ordered In$_{0.25}$Al$_{0.75}$As (P$\bar{4}$3m), Ca$_\text{Al}$, ordered compound, μ$_{i}$ set to the pure elements by r²SCAN with HSE06 band edges (remark: not converged with the cell's size; not checked against measurements) → energy of defect formation with the Fermi level at the gap centre 0.10 eV, most stable charge state with the Fermi level at midgap -1 e
Eu-doped polar orthorhombic HfO$_{2}$ (Pca2₁) with Eu on 12.5% of cation sites and charge-compensating vacancies on 3.12% of O sites, zero external stress, one special quasi-random Hf$_{28}$Eu$_{4}$O$_{62}$ cell, domain-wall-free switching with interchange of the spacer and polar layers by r²SCAN+rVV10 → average relative displacement of anions and cations on polarization reversal 0.478 Å, path-averaged dynamical charge of the anion -1.96 e
a-InZnO (In:Zn = 1:2), Zn atom (bonded to 4 O; 3.52 Å from the defect) at interstitial H (charge -1; as H on metal; nearest metals Zn at 1.7 Å, Zn at 1.7 Å, Zn at 2.6 Å, Zn at 2.7 Å and Zn at 2.9 Å) by r2SCAN (remark: not checked against measurements; a learned potential made the glass; usually not the lowest form at this charge; includes a lasting rearrangement of the glass; without the cell's charged background, about 0.2 eV higher per unit of positive charge; with the core hole its sign may differ) → initial-state chemical shift of the Zn 1s binding energy from its mean in the defect-free film 0.06 eV, Zn 1s binding energy shift in the initial-state approximation, relative to the same atom without the defect 0.06 eV
hydrogen-terminated silicon (100)-(2×1) with one hydrogen atom at each end of every dimer, band of the wag of H bonded to two B (mixed with the bend of BH bonded to B and Si; wag of BH2 bonded to B; the higher in wavenumber of 2 such; one mode per cell) at the reacting site after the step Si-H* + B2H6 → Si-B2H5* + H2, computational cell 1.2 nm² in area by r²SCAN+rVV10 (remark: the product may have lower forms) → portion of the band attributable to the stated motion 33 %
a-InGaO (In:Ga = 3:1), In atom (bonded to 5 O; 2.55 Å from the defect) at interstitial H (charge -1; as a hydroxyl; nearest metals Ga at 2.4 Å, In at 2.4 Å, In at 2.5 Å, In at 2.7 Å and In at 3.5 Å) by HSE06 on r²SCAN geometries (remark: such values missed their lab check, which had only other elements; a learned potential made the glass; metals trap two of the electrons, and in HSE06 such forms are almost never as stable as charge +1; includes a lasting rearrangement of the glass) → ¹¹⁵In quadrupolar coupling constant C_Q -137 MHz
Ni at the Σ7(321)[$\bar{1}$11] symmetric tilt GB in bcc Mo, on Mo sites, solute coverage 2.69 atoms/nm² by LAK + Landauer transport (remark: the same calculation in r2SCAN missed its lab check on pure metals' clean boundaries; may not be converged) → solute-induced increase in specific grain boundary resistance 0.183 fΩ m², specific resistance 0.985 fΩ m², mean electron reflectance 53.0 %, conductance per area from the Landauer formula 0.5382 ×10¹⁵ S/m²
hydroxylated monoclinic HfO2(-111), with 2.3 terminal OH and 2.3 bridging OH per nm², then modified (added HCl: 0.8 per nm²), recoil ejection of HfCl from the surface, kick along the outward normal to the group HfCl as a whole, which has 6 Hf-O bonds to the surface and whose Hf lies 2.41 Å below the highest atom, 1.31 nm² cell at 0 K, one trajectory after a recoil of 14.87 eV by r²SCAN molecular dynamics (remark: may be off, as the trajectory didn't conserve energy well) → ejection angle from the surface normal as the HfClO(OH) clears the surface 33 degrees, in-plane centre-of-mass kinetic energy of the HfClO(OH) group as it comes free 0.22 eV, kinetic energy of the HfClO(OH) group about its centre of mass as it comes free 0.43 eV, instantaneous kinetic energy of the substrate atoms as the HfClO(OH) breaks clear 2.53 eV, maximum slab-atom displacement d$_{max}$ as the HfClO(OH) clears the surface 2.63 Å
reaction Rh(hfac)(CO)2* → Rh(CO)2* + hfac* on Rh(211) precovered with 5.6 O per nm², 1.78 nm² cell, hfac: hexafluoroacetylacetonate by r²SCAN+rVV10//rev-vdW-DF2 (remark: the same calculation in rev-vdW-DF2 missed its lab check on clean surfaces' barriers; the slab's lower magnetic state isn't used; DFT didn't follow the whole path) → activation barrier relative to the adsorbed reactant 0.79 eV, apparent activation energy relative to the gas-phase reactant -1.96 eV
Ga vacancy near the GaN(1$\bar{1}$00)/SiO$_{2}$ interface, 1.5 Å into the GaN from interface 2, site bonded to 4 N by HSE06 (remark: one site in one model; this method missed its lab check) → isotropic N-14 hyperfine coupling constant of the atom with the largest spin density, charge state -2 36.6 MHz
substitutional N on an O site near the amorphous SiO$_{2}$/amorphous InGaZnO$_{4}$ interface, 2.5 Å into the amorphous InGaZnO4 from interface 1, at a site bonded to 1 Ga + 1 In + 1 Zn, Fermi level at the VBM of amorphous InGaZnO4, against N2 molecules and O2 molecules by HISS (remark: one site in one model; not checked against measurements) → formation energy, charge state 0 4.91 eV, formation energy, charge state -1 7.24 eV
the reaction H2* + O* → OH* + H* on Si-terminated Mo3Si(110) precovered with 14.8 Si per nm², 1.35 nm² cell by rev-vdW-DF2 (remark: not checked against measurements; the surface itself rearranges; the layer has a lower arrangement that the search missed) → energy of reaction with all species adsorbed separately 0.52 eV
near-interface V_O in a Hf$_{0.5}$Zr$_{0.5}$O$_{2}$/SiO$_{2}$/Si(001) heterostructure, 2.7 Å into the amorphous SiO2 from interface 2, the first interface of SiO2 with Hf0.5Zr0.5O2, at a site bonded to 2 Si by HISS (remark: one site in one model; not converged with the cell's size; the same calculation in HSE06 missed its lab check) → defect level (+2/0) above E$_{V}$ of silicon 0.18 eV
shorted FeCAP made of (001)-oriented Pca21 Hf$_{0.5}$Zr$_{0.5}$O$_{2}$ and Mo(110) electrodes, 8 cation planes thick, ordered alloy, bcc Mo strained to fit the film, abrupt single-domain model, polarization counted from cubic fluorite, polarized from bottom to top, with one added H atom in the top electrode, one per 79 Å², neutral cell by PBEsol with a finer k-mesh on r²SCAN+rVV10 geometries (remark: not checked against measurements) → hydrogen insertion energy referenced to H$_{2}$ at 0 K, uncorrected 0.10 eV
amorphous In-Ga-Zn oxide (In:Ga:Zn = 3:2:1), O atom (bonded to 2 In and 1 Ga; 3.05 Å from the defect) at an O vacancy (charge +2; the missing O was bonded to 1 In and 2 Ga; nearest metals In at 2.3 Å, Ga at 2.3 Å, Ga at 2.4 Å, In at 2.9 Å and In at 3.4 Å) by r2SCAN (remark: such values missed their lab check; a learned potential made the glass; includes a lasting rearrangement of the glass) → ¹⁷O quadrupole coupling constant (C_Q) 6.34 MHz, η (EFG) 0.60
wurtzite ZnO(0001) surface bearing 5.6 bridging OH groups per nm², etch step *Zn + *OH + HF(g) + H2O(g) → *Zn-F + H2O(g) + H2O(g) (HF turning OH into H2O, with H2O as the proton's relay), simulation box with 1.08 nm² in-plane area by RPBE//r²SCAN+rVV10 (remark: not checked against measurements; a better way to the gas may need less; other bonds change too; the polar slab has an unscreened field) → energy required to desorb both gaseous products 1.50 eV
TaN (P$\bar{6}$2m), Zn$_\text{i}$ migration by optB86b-vdW on r²SCAN geometries (remark: not checked against measurements) → activation energy for migration in the [001] direction 2.59 eV, activation energy for migration in three dimensions 2.86 eV, ΔE (true interstitial − most stable form, on a host atom's site) 1.27 eV, interstitial migration energy E$_{m}$ along a path that never takes a substitutional site 1.33 eV
hexagonal GeO$_{2}$, Zn$_\text{i}$ migration, path: the lowest for long-range travel along one line, charge +2 by PBEsol (remark: not checked against measurements) → migration energy barrier 0.19 eV
AlSb (F$\bar{4}$3m), recoiling Sb atom, PKA bonded to 4 Al, 144-atom supercell, T = 0 K, recoil about 3° off [$\bar{1}$$\bar{1}$$\bar{1}$] and 3° from the direction to a bonded neighbor, impact parameter 0.1 Å with the Al atom 2.7 Å ahead, single trajectory at a PKA energy of 10.9 eV by RPBE on r²SCAN geometries (remark: not checked against measurements) → stored energy E$_{stored}$ of the displacement damage after structural relaxation 3.88 eV
SiO$_{2}$(101) (α-cristobalite, single SiOH: 4.9 nm⁻²), Hf atom (in C6H16HfN2O; bonded to O and 2 N, and to 2 O of the surface) of the adsorbed product of the step O-Hf(NEtMe)3* + O → O-HfO(NEtMe)2* + NEtMe (earlier: Hf(NEtMe)4 binds at O-H and loses NEtMe as HNEtMe), surface concentration Γ = 0.61 nm⁻² by r²SCAN ΔSCF on r²SCAN+rVV10 geometries (remark: its lab check passed, but had no case like this; its calibration, in a metal, may not carry over; the product may have lower forms; less sure for a transition metal in a compound) → Hf 4f7/2 core-level binding energy (CLBE, from the surface's pre-adsorption vacuum level, aligned to one measured peak) 21.42 eV
a-InGaZnO (In:Ga:Zn = 1:1:4), Zn atom (bonded to 4 O; 3.87 Å from the defect) at an O vacancy (charge +2; the missing O was bonded to 2 In and 2 Zn; nearest metals Zn at 2.2 Å, Zn at 2.2 Å, Ga at 2.7 Å, In at 2.8 Å and In at 2.9 Å) by r2SCAN (remark: not checked against measurements; a learned potential made the glass; without the cell's charged background, about 0.2 eV higher per unit of positive charge; with the core hole its sign may differ) → initial-state chemical shift of the Zn 1s binding energy from its mean in the defect-free film -0.05 eV, Zn 1s binding energy shift in the initial-state approximation, relative to the same atom without the defect 0.08 eV
bare TiN (100) substrate, N atom (in C9H17HfN2; bonded to 2 C and Hf, and to Ti of the surface; one of 2 alike) of the adsorbed product of the step HfCp(NMe2)3 → Hf(C5H5)(NMe2)2* + NMe2*, surface concentration Γ = 0.86 nm⁻² by PBEsol ΔSCF on r²SCAN+rVV10 geometries (remark: not checked against measurements; the program warned about the relaxation's electronic state; the product may have lower forms; the hole is probably overscreened in this small cell) → core-level N 1s binding-energy shift (relative to N bonded to 2 C and Hf in gaseous HfCp(NMe2)3, a mean over 3 such atoms, after adding the adsorbate-free surface's work function) -0.89 eV
NbAl3 (I4/mmm), dissolved Cu, rich limits set by the pure elements or spontaneous vacancies, ignoring other compounds by r2SCAN (remark: this method missed its lab check) → equilibrium E$_{a}$ for Al-vacancy-assisted diffusion from the ground-state site, Nb-rich 3.50 eV, equilibrium E$_{a}$ for Al-vacancy-assisted diffusion from the ground-state site, Al-rich 4.23 eV
a-InGaO (In:Ga = 2:1), O atom (bonded to 2 In and 1 Ga; 3.29 Å from the defect) at an O vacancy holding one H (charge -1; as H on metal; the missing O was bonded to 2 In and 1 Ga; nearest metals In at 1.6 Å, Ga at 1.8 Å, In at 2.2 Å, In at 3.5 Å and In at 3.5 Å) by r2SCAN (remark: such values missed their lab check; a learned potential made the glass; it may ionize in a larger cell; metals trap two of the electrons, and in HSE06 such forms are almost never as stable as charge +1) → ¹⁷O quadrupole coupling constant (C_Q) 5.46 MHz, η (EFG) 0.86
4H-SiC (P6$_{3}$mc), Ga$_\text{Si}$-Sc$_\text{Si}$ pair, lowest-energy structure taken separately for each charge by HSE06 (remark: the spin is unsure; not checked against measurements) → defect relaxation volume for q = 0 13.0 Å3, slope of the defect formation energy versus biaxial strain in the (001) plane (tensile positive) for charge state 0 -412 meV/%, strain derivative of the defect formation energy for uniaxial stress along [100] (tensile strain positive), charge state 0, minimum over defect orientations -165 meV/%, strain derivative of the defect formation energy for uniaxial stress along [100] (tensile strain positive), charge state 0, maximum over defect orientations -162 meV/%